* Zr2MoSi6 [C222, orthorhombic], neutral silicon vacancy (next to 3 Mo, 5 Si and 2 Zr), 36-atom cell, from the pure elements: PET-MAD-S 1.6 (machine-learned potential) formation enthalpy 1.35 eV
* Ba3LaSn2O9 [P-3m1], Al substituting for Sn, 1 in 4: r²SCAN ΔE_sub -1.08 eV
* TiTaNb2N4 [P4mm, tetragonal], neutral titanium vacancy, 32-atom cell, from the pure elements: PET-MAD-S 1.6 (machine-learned potential) formation enthalpy 2.04 eV
* ordered Ba0.25Ca0.75MgPH [I4mm, tetragonal]: vdW-DF3-opt2 (remark: doubtful: it includes the strain energy of another functional's geometry) ΔHf -0.83 eV/atom
* MoRuRhCo [Pmm2, orthorhombic]: PET-OMat-S (machine-learned potential) mixing energy relative to MoRu2Co and MoRh2Co in the Pmm2 structure -7.389 meV atom⁻¹
* AuGa5Te8 [P-42m, tetragonal], neutral antisite gallium on the tellurium sublattice (next to 1 Au and 2 Ga), 28-atom cell, from the pure elements: r²SCAN formation enthalpy 1.41 eV
* MoSi3C4 [Fmm2, orthorhombic]: GAM average DOS within approximately ±0.4 eV of the Fermi level 0.140 states/eV per atom, spin polarisation near the Fermi level 82.54 %, max. atomic spin moment ms 1.640 μ_B
* CaBe2Ge2-type TbIr2Si2, (100) surface plane, 6.1 Å film: HSE average DOS within approximately ±0.2 eV of the Fermi level 0.293 states/eV per atom, spin polarisation near the Fermi level 16.68 %, max. atomic spin moment ms 5.969 μ_B
* CsCaHF2 [P4/mmm, tetragonal]: r²SCAN C44 23.02 GPa, isotropic Poisson ratio (VRH) 0.234, longitudinal sound velocity vl (polycrystalline) 4.584 km s⁻¹, transverse acoustic velocity vT in polycrystalline form 2.703 km s⁻¹, Debye temperature from elastic constants 336.2 K
* Nb3VO10 [P1, triclinic]: r²SCAN cell volume per atom 11.6 Å3/atom
* CuNb2O6, (100) thin film, about 11 Å thick (on the ordered crystal's own axes), with Se for the outermost O: r²SCAN magnetization M 0.03 μB per atom
* LaYSbTe [R3m, rhombohedral], bismuth incorporated on the antimony sublattice, 1 in 7: r²SCAN ΔE_sub 0.60 eV